Computed values

Compound	Symmetry	Case	Functional	Remark	Result
ErCoGa	Pnma	(101) surface plane	r2SCAN meta-GGA	on (101), N next to Er, H to Co and Er	energy barrier for NH₃ dissociation from the molecularly adsorbed state (r²SCAN) 0.74 eV; dissociative chemisorption energy of NH₃ with fragments on neighbouring sites at the r²SCAN level -1.85 eV; DFT-r2SCAN transition-state energy for bond cleavage in NH₃ -0.327 eV
GdNiGa₂	Cmmm	(131) surface plane	r2SCAN meta-GGA	on (131), N next to Gd, H to Gd and Ni	energy barrier for NH₃ dissociation from the molecularly adsorbed state (r²SCAN) 0.99 eV; DFT-r2SCAN transition-state energy for bond cleavage in NH₃ -0.061 eV
monoclinic Nb6C5	C2/m	(131) surface	r2SCAN meta-GGA	on (131), N next to Nb, H to C and Nb	energy barrier for NH₃ dissociation from the molecularly adsorbed state (r²SCAN) 1.25 eV; r²SCAN barrier height Eb for dissociative chemisorption of gaseous NH₃ 0.24 eV; DFT-r2SCAN transition-state energy for bond cleavage in NH₃ 0.237 eV
Ta₃CoAl₂C	Fd3̄m	(111) surface plane	r2SCAN meta-GGA	on the Ta side of (111), N next to Ta, H to Co and Ta	energy barrier for NH₃ dissociation from the molecularly adsorbed state (r²SCAN) 0.64 eV; dissociative chemisorption energy of NH₃ with fragments on neighbouring sites at the r²SCAN level -2.18 eV; DFT-r2SCAN transition-state energy for bond cleavage in NH₃ -0.688 eV
ZnNi₄O₅	C2/m	(312̄) surface plane	r2SCAN meta-GGA	on (31−2), next to Ni	energy barrier for NH₃ dissociation from the molecularly adsorbed state (r²SCAN) 3.04 eV; r²SCAN barrier height Eb for dissociative chemisorption of gaseous NH₃ 2.16 eV; DFT-r2SCAN transition-state energy for bond cleavage in NH₃ 2.16 eV
LaGaBi₂	P6/mmm	(303̄1) surface plane	r2SCAN meta-GGA	on (30−31), N next to La, H to Bi and La	energy barrier for NH₃ dissociation from the molecularly adsorbed state (r²SCAN) 1.11 eV; r²SCAN barrier height Eb for dissociative chemisorption of gaseous NH₃ 0.11 eV; DFT-r2SCAN transition-state energy for bond cleavage in NH₃ 0.11 eV
Hf₂CBi	P6₃/mmc	(112̄0) surface plane	r2SCAN meta-GGA	on (11−20), next to Hf	energy barrier for NH₃ dissociation from the molecularly adsorbed state (r²SCAN) 0.54 eV; DFT-r2SCAN transition-state energy for bond cleavage in NH₃ -0.784 eV
Pr3Cu4Sn4	Immm	(011) surface	r2SCAN meta-GGA	on (011), N next to Pr, H to Pr and Sn	energy barrier for NH₃ dissociation from the molecularly adsorbed state (r²SCAN) 1.36 eV; r²SCAN barrier height Eb for dissociative chemisorption of gaseous NH₃ 0.37 eV; dissociative chemisorption energy of NH₃ with fragments on neighbouring sites at the r²SCAN level -0.60 eV; DFT-r2SCAN transition-state energy for bond cleavage in NH₃ 0.369 eV